Calculated properties

Task: estimate the r²SCAN ΔSCF on HSE06 geometries result for a Si atom (bonded to 3 O at 1.62 to 1.63 Å and 1 Si at 2.48 Å; 1.2 Å from the defect's centre; 4.9 Å into the amorphous SiO2 from the interface) at an O vacancy (charge 0; 3.9 Å into the amorphous SiO2 from the interface) in a stack of SiO2 on Si(001) (remark: atoms' shifts narrowly missed their lab check; one small model of the interface; the frozen core made Si's shifts 12% too large in test molecules).
Answer: defect-induced shift in the Si 2p binding energy of the same atom -0.65 eV